compound & symmetry & system & method & result \\
\hline
GaGe2SbTe6 & P1 & - & r2SCAN+rVV10 & lattice thermal conductivity in its best direction at 300 K by the Boltzmann equation in r2SCAN 0.68 W/(m K) \\
Li$_{2}$BeSiS$_{4}$ & P$\bar{4}$2c & - & HSE & computed least direct gap 3.66 eV; density 2.13 g/cm³; energy above competing phases 49 meV/atom \\
CaLaY$_{2}$ & R$\bar{3}$m & - & r²SCAN & computed band gap 0.00 eV \\
cubic BaZrO3 & Pm-3m & wavelength: 193, thickness: 2000, diameter: 80, bias: 5, gap: HSE06, bands: semilocal & a photodiode's simulation (drift-diffusion, with HSE06's gap and AMSET on r2SCAN's bands) & photodiode bandwidth 2.13 GHz; quantum efficiency at 193 nm 100 %; bandwidth-efficiency product 2.13 GHz; saturation current density 934.6 A/cm² \\
MnCN2 & R-3m & - & r²SCAN & density 3.46 g/cm³; energy above competing phases 6 meV/atom; cohesive energy 5.41 eV/atom \\
Mo$_{6}$IrSi(211) surface & Pm$\bar{3}$ & - & GGA-PBEsol & work function 4.38 eV \\
Cu$_{2}$BeSiS$_{4}$ & I$\bar{4}$ & temperature: 300 & HSE & lattice thermal conductivity along c at 300 K by the Boltzmann equation in HSE06 7.04 W/(m K) \\
CsBa$_{2}$Ir & Cmcm & - & optB86b-vdW & density 5.21 g/cm³; energy above competing phases 138 meV/atom; states at Fermi level 0.79 per eV per atom \\
PtAlSi & F-43m & - & r²SCAN & volume 16.2 Å³/atom \\
Hf$_{6}$MoZn$_{5}$ & Cmmm & - & isotropic Eliashberg theory in r2SCAN & superconducting temperature by isotropic Eliashberg theory 0.0 K \\
Sc$_{3}$Sb$_{2}$Te & P6$_{3}$/mmc & - & r2SCAN+rVV10 & net magnetic moment 0.00 μB/atom \\
Li2BeSnTe4 & I-4 & (211) surface & r2SCAN+rVV10 & surface energy 0.50 J/m2 \\
Ho$_{4}$Sb$_{3}$(110) surface & I4/mmm & - & GGA-PBEsol & work function 3.73 eV \\
Ge$_{3}$P$_{5}$ & Cm & - & HSE & computed band gap 1.46 eV \\
CaCdFeTaO$_{6}$ & R3 & - & r2SCAN+U & bulk modulus 170 GPa \\
Ca2Ta2O7 & Fd-3m & - & r²SCAN & lattice thermal conductivity in its best direction at 300 K by the Boltzmann equation in r2SCAN 3.25 W/(m K) \\